DFT results

compound & symmetry & functional & result \\
\hline
tetragonal LaRhPdSnSb & P4/nmm, tetragonal & r²SCAN & field gradient Vzz (Pd) -1.28 ×10²¹ V/m²; field gradient's asymmetry (Pd) 0.00; quadrupole coupling size (Pd) 20.4 MHz; highest NQR line (Pd) 6.12 MHz; field gradient Vzz (Sn) -14.1 ×10²¹ V/m²; field gradient's asymmetry (Sn) 0.00 \\
trigonal YScAg$_2$Ge$_2$ & P3m1, trigonal & r²SCAN & field gradient Vzz (Y) -1.09 ×10²¹ V/m²; field gradient's asymmetry (Y) 0.00; field gradient Vzz (Sc) -0.49 ×10²¹ V/m²; field gradient's asymmetry (Sc) 0.00; quadrupole coupling size (Sc) 2.63 MHz; highest NQR line (Sc) 0.564 MHz \\